First-principles data

RPBE gives Si substituting for Sc at the Σ11 (113)[1-10] symmetric tilt grain boundary in L12 Al3Sc (0.9 solute atoms per nm²) (remark: not checked against measurements) a segregation energy from the same sort of site in bulk Al3Sc (negative if bound) (most stable site) of -1.13 eV.